Computed values

| Formula | Space group | System | Theory | Remark | Result |
|---|---|---|---|---|---|
| ZrTaRh2 | P4/mmm | - | SevenNet-0 (machine-learned potential) | doubtful: it relaxed to a cell whose proportions differ from the given one's by over 8% | minimum optical phonon frequency ω_min at the Γ point (imaginary modes negative) -35.67 cm⁻¹ |
| RbVI6 | C2/m | - | DFT (PBEsol) | - | minimum optical phonon frequency ω_min at the Γ point (imaginary modes negative) 26.83 cm⁻¹ |
| Pb4HgS3Se2 | I4mm | - | PET-OMat-S (machine-learned potential) | - | minimum optical phonon frequency ω_min at the Γ point (imaginary modes negative) 12.11 cm⁻¹ |
| Pd2B | Pnnm | ε_[001] = -1%, uniaxial | HSEsol | - | minimum optical phonon frequency ω_min at the Γ point (imaginary modes negative) 106.6 cm⁻¹ |
| Ru2AgCu5 | P4/mmm | - | PET-OMat-S (machine-learned potential) | - | minimum optical phonon frequency ω_min at the Γ point (imaginary modes negative) -58.17 cm⁻¹ |
| HfTiPtS6 | P3m1 | - | rVV10 | - | minimum optical phonon frequency ω_min at the Γ point (imaginary modes negative) 21.67 cm⁻¹ |
| L1₂-ordered Pt3Ag | - | - | HISS | - | minimum optical phonon frequency ω_min at the Γ point (imaginary modes negative) 128.7 cm⁻¹ |
| SrPdF6 | Fm-3m | biaxial ε∥ = +3%, (001) plane | HSE06 hybrid DFT | - | minimum optical phonon frequency ω_min at the Γ point (imaginary modes negative) 27.52 cm⁻¹ |
| Sn2Si3Se6 | C2 | - | PET-MAD-S 1.6 (machine-learned potential) | - | minimum optical phonon frequency ω_min at the Γ point (imaginary modes negative) -65.86 cm⁻¹ |
| alpha-AgGaO2 | R-3m | +3% shear strain between [11-20] and [0001] | PET-OMAD-S+D3(BJ) (machine-learned potential) | - | minimum optical phonon frequency ω_min at the Γ point (imaginary modes negative) 75.10 cm⁻¹ |
| Rb2Ca2H4ClF | I4/mmm | - | PET-MAD-S 1.6 (machine-learned potential) | - | minimum optical phonon frequency ω_min at the Γ point (imaginary modes negative) -55.12 cm⁻¹ |
| CdMg2S2Se | Cmc21 | - | r2SCAN meta-GGA | - | minimum optical phonon frequency ω_min at the Γ point (imaginary modes negative) 53.02 cm⁻¹; directionally averaged lattice thermal conductivity κL at 300 K 7.064 W/m·K; average lattice thermal conductivity of the isotopically pure crystal at 300 K 7.249 W/m·K |
| BaSrZnP2 | Cmc21 | - | HSE06 hybrid DFT | - | minimum optical phonon frequency ω_min at the Γ point (imaginary modes negative) 64.09 cm⁻¹ |
| ilmenite lithium metaniobate | - | [1-100], [11-20] shear strain component = +4.5% | HISS | - | minimum optical phonon frequency ω_min at the Γ point (imaginary modes negative) 139.0 cm⁻¹ |
| YScO4 | Cm | at 3 gigapascals | PET-OMAD-S (machine-learned potential) | - | minimum optical phonon frequency ω_min at the Γ point (imaginary modes negative) 166.3 cm⁻¹ |
| Ba2P | I41/amd | - | GAM | - | minimum optical phonon frequency ω_min at the Γ point (imaginary modes negative) 41.26 cm⁻¹ |